Hf1 Pd1 Si1 (#62), neutral silicon-on-palladium antisite, 24-atom cell, from the pure elements by r²SCAN → defect formation energy 2.02 eV
Ca3Mg4La (P4/mmm), neutral Mg vacancy (next to 4 Ca and 4 La), 32-atom cell, from the pure elements by mBEEF (remark: doubtful: it includes the strain energy of another functional's geometry) → defect formation energy 1.04 eV
La8 Sb3 Sn1 Te4 (#166), neutral boron interstitial defect, 32-atom cell, from the pure elements by GGA-PBEsol → defect formation energy 2.02 eV
ordered CdSe0.875Te0.125 (#6), neutral selenium-on-cadmium antisite (site 5 of 6), 32-atom cell, from the pure elements by GGA-PBEsol → defect formation energy 2.61 eV
ordered Sc0.5Ga0.25Al0.25N (#82), neutral interstitial nitrogen, 32-atom cell, from the pure elements by GAM (remark: doubtful: it includes the strain energy of another functional's geometry) → defect formation energy 2.85 eV
Mo2CrRuN4 (P3m1), neutral Cr-on-Mo antisite (site 2 of 2), 32-atom cell, from the pure elements by GGA-PBEsol → defect formation energy 0.01 eV
ordered TiTa0.75Nb0.25C2 (#2), neutral titanium vacancy (site 2 of 2), 32-atom cell, from the pure elements by HSE (remark: doubtful: it includes the strain energy of another functional's geometry) → defect formation energy 7.17 eV
Au8 In3 La3 (#2), neutral gold vacancy (5-fold site), 28-atom cell, from the pure elements by GGA-PBEsol → defect formation energy 0.95 eV
Au1 Hf4 N2 Sn1 (#187), neutral tin vacancy, 32-atom cell, from the pure elements by r²SCAN → defect formation energy 1.66 eV
Au2 Ba1 Mg2 (#139), neutral interstitial gold, 25-atom cell, from the pure elements by r²SCAN → defect formation energy 0.75 eV
K2 Pd3 Se4 (#70), neutral helium interstitial defect, 36-atom cell, from the pure elements by r2SCAN+D3(BJ)-ATM → defect formation energy 0.48 eV
Co1 Ge2 Ni3 Si2 (#38), neutral silicon vacancy (10-fold site), 32-atom cell, from the pure elements by MACE-MPA-0 (machine-learned potential) → defect formation energy 1.25 eV
TaRhCuGa (F-43m), neutral Cu vacancy, 32-atom cell, from the pure elements by r2SCAN+D3(BJ)-ATM → defect formation energy 0.03 eV
As1 Ga6 In1 Sb6 (#8), neutral gallium vacancy (site 2 of 6), 42-atom cell, from the pure elements by r²SCAN (remark: doubtful) → defect formation energy 2.75 eV
In3 Pd2 Sc3 (#189), neutral indium-on-scandium antisite, 24-atom cell, from the pure elements by GGA-PBEsol → defect formation energy 1.40 eV
ordered TiPtSe3.5Te0.5 (#6), neutral selenium vacancy (site 6 of 7), 24-atom cell, from the pure elements by HSE (remark: doubtful: it includes the strain energy of another functional's geometry) → defect formation energy 1.81 eV